Simulation summary

## BiSbS3 (Pnma)
HSE06, with r²SCAN's spin-orbit correction results
calculated band gap in the photodiode: 1.31 eV